hydroxylated m-HfO₂(001) surface at a bridging OH coverage of 7.6 nm⁻², band of the Hf-Cl stretch of Cl bonded to Hf (one mode per cell) at the reacting site after the step O-H* + (O)2HfCl2* → (O)3HfCl* + HCl (earlier: HfCl4 binds at O-H and loses Cl as HCl, then the grafted group loses Cl as HCl to another O-H; one surface proton had also moved), cell covering 1.1 square nanometres | PBEsol (remark: such values missed their lab check in r2SCAN+rVV10; the product may have lower forms) | harmonic normal-mode frequency: 368 cm^-1
zinc-blende SiGe (space group F-43m), vacancy of Si next to interstitial H, an ordered alloy, net spin 1 μB at charge 0 and 2 μB at charge -1 | HISS (remark: the spin is unsure; the carrier changes its orbital on the way; such barriers missed their lab check, and real ones can be far lower) | electron capture barrier from Marcus theory (initial charge state 0): 0.68 eV | nonradiative hole capture barrier in the Marcus approximation, charge state -1 before capture: 0.37 eV
amorphous In-Ga oxide (In:Ga = 1:2), H atom (neighbours Ga at 1.58 Å (which has 3 O), Ga at 1.89 Å (4 O), In at 2.42 Å (4 O); nearest O at 2.51 and 2.63 Å) at an O vacancy holding one H (charge 0; as H on metal; the missing O was bonded to 1 In and 3 Ga; nearest metals Ga at 1.4 Å, Ga at 2.2 Å, In at 2.3 Å, Ga at 2.7 Å and Ga at 3.3 Å) | r2SCAN (remark: not checked against measurements; a learned potential made the glass; it may ionize in a larger cell; this form is never the stable one in HSE06) | isotropic hyperfine coupling a_iso(¹H): 11.2 MHz | ¹H hyperfine interaction along the principal axis of weakest coupling: 0.0 MHz | ¹H A-tensor principal value (middle by absolute value): -0.7 MHz | principal value of A(¹H) with the largest magnitude: 34.5 MHz
amorphous In-Ga-Zn oxide (In:Ga:Zn = 1:4:1), O atom (bonded to 2 Ga and 1 Zn; 3.74 Å from the defect) at interstitial H (charge -1; as a hydroxyl; nearest metals Ga at 2.4 Å, Zn at 2.5 Å, Ga at 2.8 Å, In at 2.8 Å and Zn at 3.0 Å) | LAK on r2SCAN geometries (remark: such values missed their lab check; a learned potential made the glass; metals trap two of the electrons, and in HSE06 such forms are almost never as stable as charge +1) | ¹⁷O quadrupolar coupling constant C_Q: 4.32 MHz
HfAl₃ (space group I4/mmm), isolated [100] nanowire with a diameter of 1.15 nm, made, D022, Al₁₈Hf₆ per repeat unit, i.e. 24 atoms | PBEsol on rescaled r2SCAN geometries (remark: this method missed its lab check on elements' work functions; partly reconstructed from the ideal cut) | workfunction ϕ: 3.92 eV
intermediate formed when VOCl₃ undergoes gas-phase ligand exchange with Al(C₂H₅)₃ to yield VO(C₂H₅)Cl₂ and Al(C₂H₅)₂Cl, spin singlet, V-Cl retained and V-C formed, other reacting bonds absent | ωB97M-V//ωB97X-D3(BJ) (remark: not checked against measurements) | ΔH(298 K) relative to separated reactants: -51.6 kJ/mol
HfSi₂ (space group Cmcm), C49 phase (c < a < b setting), (100)[001] shear, remaining stress components relaxed to zero | PBEsol | Cauchy shear stress at 1.4% shear strain: 1.91 GPa | Cauchy shear stress at 3.5% shear strain: 4.72 GPa | Cauchy shear stress at 7% shear strain: 9.10 GPa | Cauchy shear stress at 10.5% shear strain: 12.8 GPa
amorphous InZnO_x (In/Zn = 2/1), O atom (neighbours In at 2.14 Å (which has 5 O), In at 2.17 Å (6 O), In at 2.19 Å (5 O), In at 2.25 Å (5 O); 2.91 Å from the defect) at an O vacancy (charge +2; the missing O was bonded to 2 In and 2 Zn; nearest metals Zn at 2.0 Å, In at 2.2 Å, Zn at 2.3 Å, In at 2.4 Å and In at 3.6 Å) | r2SCAN (remark: such values missed their lab check; a learned potential made the glass; includes a lasting rearrangement of the glass; the sign means little, as η is near 1) | ¹⁷O quadrupolar coupling constant C_Q: 2.68 MHz | quadrupolar asymmetry parameter ηQ: 0.93
the aqueous cleavage of the Si-O bond of Si(OH)2-O in the ring Si(OH)2O(SiH2O) (a cluster model of strained SiO2) by HF with H3PO4, 3 further explicit waters, etchant at 1 mol/L, its parts already together, associative path | ωB97M-V/SMD//B3LYP-D4 (remark: this method missed its lab check) | ΔG‡ component at 25 °C from the electronic energy in vacuum: -97.6 kJ/mol | continuum solvation contribution to the Gibbs energy of activation at 25 °C: 63.7 kJ/mol | zero-point component ΔE_ZPE of the Gibbs activation energy at 25 °C: 1.6 kJ/mol | thermal enthalpy contribution to the Gibbs free energy of activation at 25 °C: -0.7 kJ/mol | entropic contribution (−TΔS‡) to the Gibbs free energy of activation at 25 °C: 55.4 kJ/mol
the reaction chd* → cyclo[CH2CHCHCHCHCH]* + H* on Mo(110) precovered with 3.6 PF3 per nm², 1.12 nm² cell, chd: 1,3-cyclohexadiene | harmonic transition-state theory on RPBE//rev-vdW-DF2 (remark: any barrier to entering the layer is left out; may be too fast, as any rise to the separated fragments isn't counted) | base-10 logarithm of the reaction probability per incident gas molecule at 300 °C, if not blocked by the layer: -2.9
amorphous Y2Si2O7, one triplet O2 molecule, at one cell's lowest site, centred 2.4 Å from the nearest atom of the undisturbed glass, closest contact O to Y 2.65 Å | r2SCAN+rVV10 (remark: not checked against measurements; a learned potential made the glass; the search can miss sites where the gas takes an electron or reacts) | incorporation energy relative to the isolated gas species (negative if bound): -0.03 eV | ZPE correction to the solution energy: 0.05 eV
GaAs, beryllium–lithium defect pair (Be_Ga–Liᵢ), charge state 0 | r2SCAN (remark: such values missed their lab check, which had only other elements; one k-point can split like atoms by about 0.3 eV) | initial-state Ga 2p core-level binding-energy shift relative to the perfect crystal, averaged over 3 atoms 3.2 Å from the defect center: 0.16 eV | Ga 2p XPS binding energy shift from the pristine host (initial-state approximation, one atom 4.1 Å away from the defect center): -0.01 eV | initial-state Ga 2p core-level binding-energy shift relative to the perfect crystal, averaged over 3 atoms 4.9 Å from the defect center: -0.07 eV
rocksalt-structured AlN with 4.17% of its cation sites taken by Ga and 4.17% by La, relaxed lattice parameters and positions (zero stress), one Al₄₄Ga₂La₂N₄₈ SQS, no configurational averaging | HSE06 on r2SCAN+rVV10 geometries (remark: the same calculation in r2SCAN+rVV10 missed its lab check) | total energy relative to the wurtzite structure: 432.3 meV per formula unit
Ga2In≡As• dangling-bond center near the Al₂O₃/In₀.₅Ga₀.₅As(110) interface, 1.1 Å into the In0.5Ga0.5As from interface 2, the lower (110) face of In0.5Ga0.5As against Al2O3, total charge 0, reaction: As-H → bare As + H on a nearby anion | HISS (remark: one path at one site in one model; an end point may not be fully relaxed; more than one step, with one saddle converged; the path dips below its start; not checked against measurements) | ETS − EIS: 0.95 eV
wurtzite Al₀.₆₇Sc₀.₃₃N(0001) capacitor with Ru(0001) electrodes under short-circuit boundary conditions, 8 cation planes thick, ordered alloy with zigzag chains of the rarer cation, hcp Ru strained to fit the film, abrupt single-domain model, with 2/3 N added for each outermost cation at its top interface, polarized away from the top interface | r2SCAN+rVV10 (remark: the same calculation in HSE06 missed its lab check) | Schottky barrier for electrons ΦBn (P away from the contact): 2.42 eV | electron SBH at the interface on the head side of the polarization vector: 1.61 eV | Φp (P pointing away from the interface): 0.70 eV | EF − EV at the interface that the polarisation points towards: 1.51 eV
GaN, lithium–zinc defect pair (Li_Ga–Zn_Ga), overall spin moment 2 μB when the defect charge is -1, 1 μB when it is -2 | r2SCAN (remark: the pair isn't bound at some charges; this method missed its lab check) | (1-/2-) double acceptor level above the valence band: 0.62 eV | (1-/2-) double acceptor level below the conduction band: 1.74 eV
CdTe (F-43m) with Br replacing 3.12% of the Te atoms (4.5×10²⁰ cm⁻³), non-SOC calculation, ordered array of charge-neutral dopants, undoped r2SCAN+rVV10 cell parameters | r2SCAN (remark: the same calculation in HSE06 missed its lab check; the Fermi level is uncertain; the sampled k-points may miss some valleys) | Fermi level relative to the valence band maximum: 2.125 eV | increase in the optical absorption threshold energy: 1.023 eV
one Ag atom on free-standing single-layer 1H-MoS₂ with 2 S vacancies at nearest separation across the two faces, at +2% (tensile) biaxial strain | RPBE on r2SCAN+rVV10 geometries (remark: the same calculation in r2SCAN+rVV10 missed its lab check) | energy at the most stable site relative to an adatom on the pristine sheet: -1.49 eV
AlClI₂* on Al/Cu-terminated θ-CuAl₂(101) | optB88-vdW//rev-vdW-DF2 (remark: the same calculation in rev-vdW-DF2 missed its lab check; some starts fell apart, so it may be short-lived) | E_ads (negative if bound): -1.89 eV | formation energy referenced to solid Al and gas-phase HCl, HI and H₂: -4.95 eV
TaC (space group Fm3̄m), isolated [110] nanowire with a diameter of 1.27 nm, made, 36 atoms per unit cell, composition Ta₁₈C₁₈ | r2SCAN (remark: not checked against measurements; magnetic here, unlike the bulk, perhaps spuriously) | formation energy per atom relative to the parent bulk crystal at 0 K: 0.706 eV atom⁻¹ | excess energy per unit nominal surface area at 0 K: 3.23 J/m²
Mo segregated to the coincidence interface between Rh(111) and N-terminated wurtzite AlN(0001̄), one solute atom per 0.75 nm², with AlN strained -0.1% and -0.1% to fit a 4:3 surface-cell match at 30° rotation | r2SCAN (remark: not checked against measurements; an idealized interface, with no sites tried inside the AlN) | solute free-surface segregation energy, Rh fracture surface vs bulk Rh substitutional site (negative if favourable): -0.34 eV
C (space group Fd3̄m), substitutional cobalt, charge state -2, 3 unpaired electrons | r2SCAN | d(Co–C) for the 4 closest C atoms: 1.77 Å | Co–C stretching force constant for the 4 nearest C neighbors: 23.8 eV/Å²
gas-phase dissociation Ga(OH)(Me-amd)2⁻ (rearranged) → Ga(Me-amd)2 + OH⁻, Me-amd: N,N'-dimethylacetamidinato | ωB97M-V//ωB97X-D3(BJ) (remark: not checked against measurements; the ion is at best metastable; a dipole-bound anion wouldn't show in this basis) | D(0 K): 2.81 eV
solution-phase equilibrium [Cu(C₂H₈N₂)(H₂O)₃]²⁺ ⇌ [Cu(C₂H₈N₂)(OH)(H₂O)]⁺ + H⁺ + H₂O (solvent: water), ligand, in any protonation state: ethylenediamine | ωB97M-V/SMD//B3LYP-D4 with 12 explicit outer waters (remark: this method missed its lab check; the method's mean absolute error on like measurements is 1.6 log units) | pK_a at 25 °C: 5.4 | standard reaction Gibbs energy at 25 °C: 30.9 kJ/mol